When Bi$_{4}$PdTe$_{3}$ (space group R3m) is calculated with r²SCAN+rVV10, the net magnetic moment is 0.00 μB per atom. When GaAl2Bi2 (space group I-4) is calculated with r²SCAN, the theoretical band gap is 0.00 eV.